Computed values

Mg6O7Sn (R-3m) / DFT (PBEsol) / hole mass (harmonic mean over directions): 1.421 m_e
CsCl-type RhTi / SevenNet-0 (machine-learned potential) (remark: doubtful: the cell is unstable against strain in DFT) / elastic constant C11: 178.3 GPa / elastic constant C12: 186.2 GPa / elastic constant C44: 37.30 GPa
ordered Mg0.5Zn0.5O (Pm), [001]–[010] shear strain: +2.25% / GLLB-SC (remark: doubtful) / hole mass (harmonic mean over directions): 0.992 m_e
CdPb3Te4 (Pm-3m), +1.6% biaxial strain parallel to (001) / DFT (r2SCAN) (remark: doubtful: the k-mesh, or the interpolation on it, may be too coarse) / density of states within about 0.2 eV of the Fermi level: 0.064 states/eV per atom
TiZrN2 (P4/mmm) / vdW-DF-C09 (remark: doubtful: it includes the strain energy of another functional's geometry) / energy of formation: -2.17 eV per atom
PtSe2 (platinum(IV) selenide), free-standing 2D crystal, lattice fixed to that of HfSe2 / HSE06@PBE / calculated band gap: 1.87 eV
ordered Cs0.5Na0.5F (R-3m) / PBE+D4 / calculated smallest direct gap: 5.411 eV
TiSiO4 (titanium orthosilicate) (P-6m2) / SevenNet-l3i5+D3(BJ) (machine-learned potential) / lowest optical phonon at the zone centre (negative if imaginary): -48.08 cm⁻¹
Co3NiSi8 (C2/m) / DFT (PBEsol) / volume: 12.6 Å³ per atom
Ga3GeNi2 (Fd-3m) / DFT (PBE) / net moment: 0.00 μB per atom
LaPbAlTiO6 (P42/mmc), -2% biaxial strain in the (001) plane / hybrid DFT (HSE06) / calculated smallest direct gap: 3.506 eV
tetragonal caesium perrhenate (I41/amd) / DFT (PBE) / lowest optical phonon at the zone centre (negative if imaginary): -33.79 cm⁻¹ / mean electronic relative permittivity: 2.480 / long-wavelength refractive index (mean over directions): 1.575 / birefringence (extraordinary less ordinary index): 0.000